Simulation summary

[r2SCAN+rVV10, at 300 K with vibrations] WTa₈ [I4/mmm]: mean atomic volume at T = 300 K (r²SCAN, lattice vibrations included) = 17.71 Å³/atom